First-principles data

Task: estimate the B3LYP result for alpha-AlBO4Pb.
Answer: heat of formation -2.56 eV per atom